{"compound": "rhombohedral MgCd3SSe3", "space_group": "R3m, no. 160", "method": "PBEsol", "θD^el [K]": 200.9}
{"compound": "hexagonal cerium lithium germanide (CeLiGe)", "space_group": "P63/mmc, no. 194", "method": "GAM", "remark": "doubtful", "volume per atom [Å^3/atom]": 23.9}
{"compound": "tetragonal lithium sodium copper oxide (LiNa2CuO2)", "space_group": "I4/mmm, no. 139", "method": "PBEsol", "remark": "without LO-TO splitting", "highest Γ-point phonon frequency [cm^-1]": 777}
{"compound": "trigonal calcium magnesium antimonide (CaMg2Sb2)", "space_group": "P-3m1, no. 164", "method": "LDA", "formation energy [eV per atom]": -0.77}
{"compound": "cubic hafnium ruthenium boride (Hf2Ru6B)", "space_group": "Fm-3m, no. 225", "method": "PBEsol", "volume per atom [Å^3/atom]": 14.0}
{"compound": "monoclinic Li2Ba2ZrSeS4", "space_group": "C2/m, no. 12", "method": "PBEsol", "remark": "doubtful", "ε∞ (isotropic average)": 6.306, "orientationally averaged refractive index in the long-wavelength limit": 2.511}
{"compound": "monoclinic Cd2La2CuAgP4", "space_group": "Cm, no. 8", "method": "r2SCAN+rVV10", "remark": "doubtful", "conduction-band effective mass [m_e]": 0.33}
{"compound": "tetragonal cesium thallium selenide (CsTlSe)", "space_group": "P4/nmm, no. 129", "method": "MS-B86bl", "remark": "doubtful", "conduction-band effective mass [m_e]": 0.46}